Task: estimate the r²SCAN result for Ir2Ni2Fe [R-3m] (remark: the magnetic order is undecided).
Answer: net spin moment 0.9 μB/atom

Task: estimate the r²SCAN+rVV10 result for the (111) face of GaIn2Os [P42/mnm].
Answer: workfunction 4.3 eV

Task: estimate the r²SCAN+U result for V5Y6SiO24 [I-4m2].
Answer: volume per atom 13 Å^3/atom

Task: estimate the derived from HSE06, and from the study of self-trapping (r²SCAN, with the carrier's self-interaction removed), with any spin-orbit correction result for K15NaZn8Ge8O33 [P1].
Answer: computed separation of the self-trapped hole level from the CBM (any SOC correction included in the gap) 1.64 eV